Calculated properties

Crystal; Space group; Case; Theory; Remark; Result
BaSi6ON8; Imm2; F on O's site, in the growth that favours it most; r2SCAN with HSE06 band edges; further charges may be stable; defect formation energy ΔH_D,q (q = +1, E_F = E_V) -0.62 eV
GeO4Ti; P2_1/c, no. 14; germanium interstitial, in the growth that favours it most; r2SCAN with HSE06 band edges; further charges may be stable; defect formation energy ΔH_D,q (q = +2, E_F = E_V) -1.99 eV
clinopyroxene GeMgO3; C2/c, no. 15; substitutional iron on the magnesium site, site 4e at 0 0.09 0.25, in the growth that favours it most; r2SCAN with HSE06 band edges; -; defect formation energy ΔH_D,q (q = 0, E_F = E_V) 0.42 eV
Ca4NiO6; R-3c; Mn on Ni's site, in equilibrium with the phases into which the crystal would decompose; r2SCAN with HSE06 band edges; further charges may be stable; defect formation energy ΔH_D,q (q = 0, E_F = E_V) 0.16 eV
Ca4N4Si; P2_1/c, no. 14; substitutional phosphorus on the silicon site, in the growth that favours it most; r2SCAN with HSE06 band edges; -; defect formation energy ΔH_D,q (q = 0, E_F = E_V) 0.56 eV
RbSbBrF3; P-1; Sn on Sb's site, in the growth that favours it most; r2SCAN with HSE06 band edges; further charges may be stable; "defect formation energy ΔH_D,q (q = +1, E_F = E_V) -0.47 eV; defect formation energy ΔH_D,q (q = 0, E_F = E_V) 1.23 eV"
OZn; -; substitutional rhenium on the zinc site, in the growth that favours it most; r2SCAN with HSE06 band edges; -; "defect formation energy ΔH_D,q (q = +4, E_F = E_V) -3.43 eV; defect formation energy ΔH_D,q (q = +3, E_F = E_V) -3.09 eV"
NiAs-type BaO; -; hydrogen at an interstitial site, in the growth that favours it most; r2SCAN with HSE06 band edges; further charges may be stable; defect formation energy ΔH_D,q (q = +1, E_F = E_V) -1.29 eV
Ca3Al3NbSi2O14; P321; Ti on Al's site, in the growth that favours it most; r2SCAN with HSE06 band edges; -; defect formation energy ΔH_D,q (q = 0, E_F = E_V) 0.89 eV
O4SrY2; Fd-3m, no. 227; oxygen interstitial, in the growth that favours it most; r2SCAN with HSE06 band edges; -; defect formation energy ΔH_D,q (q = +1, E_F = E_V) 0.77 eV
O15Pb5Ti4Zr; Cmm2, no. 35; substitutional niobium on the zirconium site, in the growth that favours it most; r2SCAN with HSE06 band edges; further charges may be stable; defect formation energy ΔH_D,q (q = +1, E_F = E_V) -1.99 eV
spinel Ga2O4Zn; -; zinc interstitial, in the growth that favours it most; r2SCAN with HSE06 band edges; further charges may be stable; defect formation energy ΔH_D,q (q = +1, E_F = E_V) 1.08 eV